DFT results

Compound	Space group	Case	Functional	Remark	Energy of formation [eV]
orthorhombic HfTi3CN3	Amm2	neutral vacancy on the C sublattice, 32-atom simulation cell, with respect to the elemental phases	PET-MAD-S 1.6 (machine-learned potential)	-	1.59
tetragonal PtCo3La2As4	P-4m2	neutral La-on-Co antisite defect (4-fold site), 30-atom simulation cell, with respect to the elemental phases	PET-OMat-S (machine-learned potential)	-	0.32
TaW5Mo2	I4/mmm	neutral W-on-Mo antisite, 32-atom cell, from the pure elements	DFT-r2SCAN	-	-0.02
tetragonal InNi6V	P4/mmm	neutral N interstitial, 32-atom simulation cell, with respect to the elemental phases	MS-PBEl	doubtful: it includes the strain energy of another functional's geometry	0.99
tetragonal In2PdHf	P4/mmm	neutral native Hf interstitial, 32-atom simulation cell, with respect to the elemental phases	r2SCAN+SOC	doubtful: it includes the strain energy of another functional's geometry	4.23
trigonal Ga5InP3As3	P3m1	neutral vacancy on the Ga sublattice (site 5 of 5), 36-atom simulation cell, with respect to the elemental phases	DFT-PBEsol	doubtful	3.14
TiTa5Al2C4	P-3m1	neutral C vacancy (next to 3 Ta and 3 Ti), 48-atom cell, from the pure elements	BEEF-vdW	doubtful: it includes the strain energy of another functional's geometry	1.85
hexagonal CuMg2Ca2P3	P6_3/mmc	neutral Mg-on-Cu antisite defect, 48-atom simulation cell, with respect to the elemental phases	PET-OMAD-S (machine-learned potential)	-	0.28